[hybrid DFT (HSE06)] 4H-SiC (space group P63mc), B on Si's site next to Cl on C's site, 4H polytype, charge -1, spin 1/2, on the hexagonal site of C and the quasi-cubic site of Si, about C1 symmetry, nucleus: B with 3 C at 1.65 Å, part of the defect, 3.91 Å from the atom with the most spin (remark: in a test radical the isotropic part was over 25% off the all-electron value): smallest-magnitude principal value of the ¹¹B hyperfine tensor = 0.98 MHz, ¹¹B principal hyperfine component A_2 (intermediate in magnitude) = 1.07 MHz, largest-magnitude principal value of the ¹¹B hyperfine tensor = 2.06 MHz, core-polarization correction to the ¹¹B Fermi-contact hyperfine coupling = -0.23 MHz
[hybrid DFT (HSE06)] hexagonal BN, nearest-neighbor Mg_{B}–N_{B} pair, at the measured lattice, charge +2, spin 1/2, about C1 symmetry, nucleus: B with 3 N at 1.43 to 1.46 Å, 1.43 Å from the atom with the most spin (remark: in a test radical the isotropic part was over 25% off the all-electron value): smallest-magnitude principal value of the ¹¹B hyperfine tensor = -4.32 MHz, ¹¹B principal hyperfine component A_2 (intermediate in magnitude) = -18.6 MHz, largest-magnitude principal value of the ¹¹B hyperfine tensor = -22.0 MHz, core-polarization correction to the ¹¹B Fermi-contact hyperfine coupling = 0.31 MHz
[hybrid DFT (HSE06)] MgO, nearest-neighbor B_{Mg}–Ti_{Mg} pair, charge 0, spin 3/2, about C1 symmetry, nucleus: B with 3 O at 1.51 to 1.54 Å and 3 Mg at 2.51 to 2.54 Å, part of the defect, 3.03 Å from the atom with the most spin (remark: a state with opposed spins is lower; the ground state is unsure; in a test radical the isotropic part was over 25% off the all-electron value): smallest-magnitude principal value of the ¹¹B hyperfine tensor = 210 MHz, ¹¹B principal hyperfine component A_2 (intermediate in magnitude) = 212 MHz, largest-magnitude principal value of the ¹¹B hyperfine tensor = 248 MHz, core-polarization correction to the ¹¹B Fermi-contact hyperfine coupling = -11.6 MHz
[hybrid DFT (HSE06)] GaN, nearest-neighbor B_{Ga}–Ga_{i} pair, charge 0, spin 1/2, about Cs symmetry, nucleus: B with 1 N at 1.32 Å and 2 Ga at 2.00 to 2.02 Å, part of the defect, 1.32 Å from the atom with the most spin (remark: in a test radical the isotropic part was over 25% off the all-electron value): smallest-magnitude principal value of the ¹¹B hyperfine tensor = 8.32 MHz, ¹¹B principal hyperfine component A_2 (intermediate in magnitude) = -40.3 MHz, largest-magnitude principal value of the ¹¹B hyperfine tensor = -45.4 MHz, core-polarization correction to the ¹¹B Fermi-contact hyperfine coupling = -20.5 MHz